DFT results

With r2SCAN+D3(BJ)-ATM+SOC, we obtain for Rb2BaThS4 (rubidium barium thorium sulfide) [#10] a mean electron mass of 0.73 m_e.
Calculations on AlInGa4P4Sb2 [P1] with DFT-PBEsol (remark: doubtful: it relaxed to a cell whose proportions differ from the given one's by over 8%) yield a mean electron mass of 0.22 m_e.
Calculations on Sr3CaS3O [P4/mmm] with DFT-r2SCAN yield a mean electron mass of 0.44 m_e.
Calculations on TlRb3Si2Se6 [#1] with DFT-PBEsol yield a mean electron mass of 1.42 m_e.
With DFT-PBEsol, we obtain for CuLaBaS2Te [#63] a mean electron mass of 0.76 m_e.
Calculations on CsClF6 [#166] with DFT-PBEsol (remark: doubtful) yield a mean electron mass of 2.51 m_e.
With EV93, we obtain for Cd2HgZn3S6 (cadmium mercury zinc sulfide) [#156] a mean electron mass of 0.19 m_e.
With DFT-PBEsol, we obtain for AgAlSeTe [I212121] a mean electron mass of 0.11 m_e.
Calculations on AuAgS4 [P2/c] with DFT-PBEsol (remark: doubtful: the gap is so narrow that the bands may be inverted) yield a mean electron mass of 0.26 m_e.
With DFT-r2SCAN, we obtain for Ga2Cu2S3Se [#8] a mean electron mass of 0.10 m_e.
With AK13, we obtain for MgCu2SiS4 [#121] (remark: doubtful) a mean electron mass of 1.15 m_e.
With DFT-r2SCAN, we obtain for HgCN2 [#166] a mean electron mass of 0.48 m_e.
With DFT-PBEsol, we obtain for AlZnAsSe [#160] a mean electron mass of 0.11 m_e.
With DFT (LDA), we obtain for ScLaO2Te [#107] a mean electron mass of 1.42 m_e.
Calculations on RbZnLuBr6 (rubidium zinc lutetium bromide) [#149] with DFT-PBEsol yield a mean electron mass of 0.54 m_e.
Calculations on Ag2BeGeSe4 [#82] with SCAN+rVV10 yield a mean electron mass of 0.13 m_e.
Calculations on ordered Mg0.5Hg0.5Te [#122] with DFT-r2SCAN yield a mean electron mass of 0.12 m_e.
Calculations on Y4N2O3 [#12] with DFT-PBEsol yield a mean electron mass of 0.92 m_e.
Calculations on Mg3CdHg2Se6 (magnesium cadmium mercury selenide) [#12] with HLE17 yield a mean electron mass of 0.20 m_e.
With PBEsol+D3(BJ), we obtain for Cd3SbCl3 [#6] a mean electron mass of 0.16 m_e.
Calculations on Sr3CaSO3 [Pm-3m] with DFT-r2SCAN yield a mean electron mass of 0.49 m_e.
With DFT-r2SCAN, we obtain for Cd2HgZnTe4 (cadmium mercury zinc telluride) [#38] a mean electron mass of 0.06 m_e.
With DFT-r2SCAN, we obtain for MgAgBr3 (magnesium silver bromide) [#148] a mean electron mass of 0.33 m_e.
With DFT-r2SCAN, we obtain for Na4SrAs2 [R-3m] a mean electron mass of 0.12 m_e.
With DFT-r2SCAN, we obtain for Mg2Hg2ZnS5 (magnesium mercury zinc sulfide) [#8] a mean electron mass of 0.20 m_e.
Calculations on MgIn2SnN4 (magnesium indium tin nitride) [#121] with DFT-r2SCAN yield a mean electron mass of 0.09 m_e.
Calculations on Pb3CdSeTe3 [#160] with DFT-PBEsol yield a mean electron mass of 0.18 m_e.
With DFT-HSE06, we obtain for GaIn2AsPSb [#8] a mean electron mass of 0.04 m_e.
With r2SCAN+D3(BJ), we obtain for TlCl2Br [#8] a mean electron mass of 0.50 m_e.
With rVV10, we obtain for LuHTeSe [#6] a mean electron mass of 0.63 m_e.
With EV93, we obtain for CoP2O6 [P-31m] (remark: not the ground state) a mean electron mass of 4.48 m_e.
With SCAN+rVV10, we obtain for Cs2TeO4 [I4/mmm] a mean electron mass of 0.70 m_e.